Calculated properties

TaV2MoSe6 (space group R3) (at 5 GPa) was studied in HSE (remark: doubtful), where its magnetic moment equals 0.30 μB per atom.
Ba<sub>4</sub>CoCuO<sub>6</sub> (space group No. 12) was studied in r²SCAN, where its magnetic moment equals 0.17 μB per atom.
Cr<sub>2</sub>InS<sub>3</sub>Sc<sub>6</sub> (space group No. 12) was studied in r2SCAN+SOC (remark: not the ground state), where its magnetic moment equals 0.67 μB per atom.
Within GGA-PBEsol, Mn<sub>4</sub>Si<sub>3</sub>SnY<sub>2</sub> (space group No. 38) is found to have a magnetic moment of 0.71 μB per atom.
Within AM05, Bi2CrAlO6 (space group R3) is found to have a magnetic moment of 0.30 μB per atom.
TiP (space group P-6m2) was studied in LAK, where its magnetic moment equals 0.45 μB per atom.
BaMnNiSb2 (space group F222) was studied in DFT-LDA, where its magnetic moment equals 0.66 μB per atom.
S<sub>4</sub>Se<sub>2</sub>TiV<sub>2</sub> (space group No. 164) was studied in DFT-LDA, where its magnetic moment equals 0.15 μB per atom.
CEr3In (space group Pm-3m, no. 221) (fixed Er3InO cell) was studied in GGA-PBEsol, where its magnetic moment equals 1.73 μB per atom.
Within r2SCAN-L, Sr2CrO2Cl2 (space group I4/mmm) (remark: not the ground state) is found to have a magnetic moment of 0.57 μB per atom.
AlCo<sub>4</sub>GeIn<sub>2</sub> (space group No. 47) was studied in GGA-PBEsol, where its magnetic moment equals 0.23 μB per atom.
Within r²SCAN, Ti3Cu4 (space group I4/mmm) (-2% biaxial strain in the (001) plane) is found to have a magnetic moment of 0.07 μB per atom.
Within DFT-LDA, Ba<sub>2</sub>FeO<sub>6</sub>W double perovskite (space group No. 225) is found to have a magnetic moment of 0.40 μB per atom.
NbSi<sub>4</sub>V<sub>3</sub>Y<sub>4</sub> (space group No. 121) (on the lattice of Sc4NbV3Si4) was studied in AM05, where its magnetic moment equals 0.01 μB per atom.
HfN<sub>4</sub>V<sub>3</sub> (space group No. 25) (on the lattice of HfNb3N4) was studied in MS0, where its magnetic moment equals 0.37 μB per atom.
Mn2SnSe4 (space group Cmmm) was studied in DFT-LDA, where its magnetic moment equals 0.00 μB per atom.
Fe<sub>2</sub>Na<sub>2</sub>OS<sub>2</sub> (space group No. 139) was studied in r²SCAN, where its magnetic moment equals 1.14 μB per atom.
Al4CuCoIr2 (space group C222, #21) was studied in GGA-PBEsol, where its magnetic moment equals 0.15 μB per atom.
Within optB86b-vdW+SOC, FeMnSi<sub>4</sub> (space group No. 123) is found to have a magnetic moment of 0.07 μB per atom.
S<sub>3</sub>TeVZr (space group No. 156) was studied in OFR2, where its magnetic moment equals 0.19 μB per atom.
Within r2SCAN+rVV10, AuCoNa<sub>2</sub>O<sub>4</sub> (space group No. 8) (-0.75% biaxial strain in the (100) plane) is found to have a magnetic moment of 0.00 μB per atom.
MoMn2Al (space group Fm-3m) (-4.5% biaxial strain in the (001) plane) was studied in rVV10, where its magnetic moment equals 0.25 μB per atom.
Within PBEsol+SOC, Co<sub>6</sub>Ge<sub>2</sub>Si (space group No. 189) is found to have a magnetic moment of 0.54 μB per atom.
Co<sub>6</sub>HfSn<sub>3</sub>Zr<sub>2</sub> (space group No. 71) was studied in PBEsol+SOC, where its magnetic moment equals 0.50 μB per atom.